DFT results

With SCAN, we obtain for the (111) Cu3Au-type Pd3Sn surface (11.5-Å-thick slab) a work function φ of 4.76 eV. With revPBE, we obtain for a sheet of BN (Fmm2) (2L) an ionisation energy of 5.65 eV. With r2SCAN, we obtain for Hf2CSn MAX phase (P6_3/mmc) a unit-cell parameter a of 3.333 Å and a c-axis lattice parameter of 14.35 Å. Experiment gives Hf2CSn (P63/mmc) a = 3.32, c = 14.39 Å (211 MAX phase). With PBE, we obtain for Mg3Cd3Se5S (P31m) a mean atomic volume of 27.7 Å³/atom. With WC, we obtain for neutral antisite aluminum on the phosphorus sublattice (Al_P) in GaAl2PAs2 (P3m1) (24-atom cell, chemical potentials of the pure elements) (remark: doubtful: it includes the strain energy of another functional's geometry) a ΔE_f of 3.68 eV. With r2SCAN+rVV10, we obtain for the (100) NaLiAl2Se4 surface (C222_1) (9.1-Å-thick slab) an ionisation energy of 5.04 eV. With PBE, we obtain for Au substituting for Ni (site 2 of 2) in Ni2Si (Pnma) (6.25% Au) a D(E) averaged from about 0.4 eV below to about 0.4 eV above E_F of 0.422 states/eV per atom. With PBEsol, we obtain for the (11-20) AuAg3 surface (R-3m) (5.7-Å-thick slab) (remark: doubtful) a D(E) averaged from about 0.2 eV below to about 0.2 eV above E_F of 0.298 states/eV per atom.